Compound  Space group  System  Theory  Remark  Result
WNbTa₂C₄  P4mm  -  PET-OMAD-S (machine-learned potential)  -  c44 92.12 GPa; ν_H 0.303; longitudinal sound velocity v_l (polycrystalline) 6.132 km/s; transverse elastic wave velocity in the polycrystal 3.257 km/s; Debye characteristic temperature from elastic data 490.4 K
ordered GaSe₀.₅S₀.₅  R3̄m  neutral Ga vacancy (V_Ga) (next to 1 Ga and 3 Se), 32-atom cell, from the pure elements  DFT (r2SCAN)  doubtful: it includes the strain energy of another functional's geometry  E_f 2.80 eV
Cu₂NiPd(101̄0) slab  R3̄m  5.2 Å film  HISS  doubtful: it includes the strain energy of another functional's geometry  surface energy per unit area 1.36 J m⁻²
SnFrAs(101̄0) slab  P6₃mc  7.3 Å film  HISS+SOC  -  calculated minimum direct band gap 0.833 eV
Ag₃CuNi₆Ca₂  Imm2  -  DFT (PBEsol)  -  calculated band gap E_g 0.00 eV
PbZnCa  P6₃mc  -  DFT (PBEsol)  -  V/N 24.1 Å³/atom
Cu3Sn  I4/mmm  Ni substituting for Cu (site 2 of 2), 1 in 24  r²SCAN+rVV10  -  electronic DOS in a window of about ±0.4 eV centered on the Fermi energy 0.246 states/eV per atom
cubic Laves phase Cr₂Nb  -  vanadium on the Nb site, 1 in 8  DFT (PBEsol)  -  electronic DOS in a window of about ±0.4 eV centered on the Fermi energy 1.145 states/eV per atom
CuPd₂Ta  I4/mmm  neutral Pd vacancy (V_Pd), 32-atom cell  DFT (r2SCAN)  -  electronic DOS in a window of about ±0.4 eV centered on the Fermi energy 0.519 states/eV per atom
AlLaGe₂  -  (001) film, about 7 Å thick (on the ordered crystal's own axes), with Cu for the outermost Al  DFT (PBEsol)  doubtful  work function φ 4.01 eV
Ir₃VY₂  R3̄m  -  DFT (r2SCAN)  -  lattice parameter a 5.562 Å; c-axis lattice parameter 11.91 Å
In₂ZnRh₂  P4/mbm  -  r²SCAN+rVV10+SOC  -  electronic DOS in a window of about ±0.4 eV centered on the Fermi energy 0.387 states/eV per atom
CaAgAuGeS2Se2  C2  -  TM  doubtful: it includes the strain energy of another functional's geometry  mixing energy relative to CaAu₂GeS₂Se₂ and CaAg₂GeS₂Se₂ in the C2 structure 8.477 meV per atom
ordered Ga₀.₃₇₅Al₀.₆₂₅P  Amm2  Sn on the Ga site (Sn_Ga) (site 2 of 2), 1 in 6  SOGGA  doubtful: it includes the strain energy of another functional's geometry  substitution energy 1.49 eV
La₂OS₂(010) slab  Cmc2₁  15.3 Å film  HISS+SOC  -  IP 5.60 eV
ordered InAs₀.₆Sb₀.₄(001) slab  C2/m  13.1 Å film  SCAN+rVV10  -  work function φ 4.52 eV